Calculated properties

Crystal	Symmetry	System	Theory	Remark	Result
V₂O₅	Pnma	lithium at an interstitial site (Liᵢ)	r²SCAN+rVV10 with HSE06 band edges	further charges may be stable	number of unpaired electrons (q = +1) 0.00; number of unpaired electrons (q = 0) 1
NaInO₂	R-3m	(0001) facet, terminated by half a plane of Na over O	r²SCAN	-	occupied surface-state energy relative to the VBM 0.13 eV; mean of the two principal surface stresses (tension positive) -0.9 N/m